| compound | space group | functional | result |
|---|---|---|---|
| cubic Dy₂Sn₂O₇ | Fd3̄m | r²SCAN | root-mean-square displacement of Dy along one axis at 0 K 0.032 Å; root-mean-square displacement of Sn along one axis at 0 K 0.028 Å; root-mean-square displacement of O along one axis at 0 K 0.054 Å |
| tetragonal Ta₄Ir₅Sb₅ | I4̄ | r²SCAN | electronic part of the relative permittivity (ε_el) 16.1; phonon contribution to the static permittivity 6.07; optical refractive index 4.01; optical anisotropy Δn 0.026; reflectance R (hν < E_g) 0.361; electronic polarisability 58.7 Å³ per formula unit |